First-principles data

ZnInNO (Pmc21), (010) surface, 11.6 Å film; hybrid DFT (HSE06); computed band gap E_g 1.06 eV
CaMnSb2 (P4/nmm), (100) surface, 10.7 Å film; mBEEF (remark: not the ground state); total magnetic moment per atom 0.91 μB/atom
BaN3Cl (P2_1/m, monoclinic); DFT-PBEsol; median ħω of optical transitions 7.829 eV
Zr5Rh4Cu (P4/mmm, tetragonal); DFT (r2SCAN); cell length a 3.299 angstrom; lattice parameter c 16.13 angstrom; calculated density 8.806 g/cm³; average nearest-neighbor distance 2.822 angstrom; minimum distance between any two atoms 2.818 angstrom
Ag2GaBO4 (100) (I-4, tetragonal), film thickness 4.8 Å; r2SCAN+rVV10; IP 4.91 eV
CaLa2Ni4Ga2 (C2/m), (010) surface, 4.1 Å film; DFT (r2SCAN); work function 2.84 eV
rutile-type RuO2, Ru-site Ca (CaRu), site fraction 1/8; DFT-PBEsol; substitution energy -3.25 eV
Ir2NiGa (Fm-3m, cubic), Ir-site Co (CoIr), site fraction 1/16; MACE-MPA-0 (machine-learned potential); substitution energy 0.10 eV
Ca2Pd3Pt3Al4 (Cmmm, orthorhombic); DFT (r2SCAN); incompressibility 131 GPa
Pd5InGe (P4/mmm, tetragonal), Pd-site Ag (AgPd) (12-fold site), site fraction 1/20; r2SCAN+SOC; DOS near E_F (about ±0.4 eV) 0.276 states/eV per atom
CsRbLiCdF6 (F-43m, cubic); DFT-PBEsol; Hill-averaged shear modulus G_H 16.85 GPa; VRH-averaged elastic modulus E 44.52 GPa; Γ-point frequency of the computational cell's topmost phonon branch 363.5 1/cm; ν_H 0.321; longitudinal sound speed in the polycrystalline material 3.631 km s⁻¹; polycrystalline shear wave velocity 1.866 km s⁻¹
Pt2CuGa (P4/mmm, tetragonal); HISS; DOS near E_F (about ±0.4 eV) 0.188 states/eV per atom